Computed values

Task: estimate the DFT (PBEsol) result for a Ru_Fe center in LiFeAl2O6 (lithium iron aluminum oxide) [C2/m] (1 in 5) (remark: not the ground state).
Answer: total spin magnetic moment of the cell 14.99 μB and largest on-site spin moment 2.317 μB

Task: estimate the DFT (PBEsol) result for the Y-Hf-Ni compound YHfNi [P4/nmm].
Answer: volume 20.9 Å^3/atom

Q: What does TASK give for a V_Br^{0} center in CaInClBr2 [Cmcm] (30-atom cell)?
A: The total spin magnetic moment of the cell is 1 μB and the largest on-site spin moment is 0.115 μB.

Q: What does HSE06 hybrid DFT give for a V_Sb^{0} center (site 2 of 4) in In4GaAsSb4 [Imm2] (30-atom cell)?
A: The theoretical largest spacing between adjacent energy levels near the Fermi level is 0.342 eV and the theoretical energy of the lowest unoccupied state relative to the highest occupied state is 0.000 eV.

Task: estimate the Stillinger-Weber (force field) result for the (010) surface of Cd3S2Te [Imm2] (6.4 Å film).
Answer: surface energy per unit area 0.85 J/m²

Q: What does DFT (PBEsol) give for Cu3Au-type AuAg3?
A: The average DOS within approximately ±0.4 eV of the Fermi level is 0.271 states/eV per atom.

Q: What does SG4 give for the (110) facet of Ca-Mg-Y compound CaMg2Y3 [P4/mmm] (7.9 Å film)?
A: The average DOS within approximately ±0.2 eV of the Fermi level is 1.251 states/eV per atom.

Q: What does DFT-LDA give for Sb2Bi2Se3Te3 [Cm]?
A: The theoretical band-gap energy is 0.26 eV.

Q: What does DFT-LDA give for the (100) facet of Ba2AgO4 (barium silver oxide) [I4/mmm] (10.3 Å film)?
A: The work function is 4.65 eV.

Task: estimate the HSE06 hybrid DFT result for a Zn_Al center (12-fold site) in Zr-Rh-Al compound ZrRhAl5 [P4/mmm] (2.5% Zn).
Answer: average DOS within approximately ±0.4 eV of the Fermi level 0.238 states/eV per atom

Q: What does DFT (PBEsol) give for a V_Ni^{0} center in Ta-Rh-Ni compound TaRh2Ni [P4/mmm] (32-atom cell, from the pure elements)?
A: The ΔEf is 2.46 eV.

Task: estimate the r2SCAN meta-GGA result for the (11-20) surface of RhPd2In6 [P-3m1] (6.7 Å film).
Answer: work function 4.34 eV